DFT results

Crystal  Functional  Remark  Formation energy (against CH4(g) and H2(g)) [eV]
c-CCCHCHCH on NiSi(111) with mixed Ni/Si termination  optB88-vdW//rev-vdW-DF2  the same calculation in rev-vdW-DF2 missed its lab check  5.30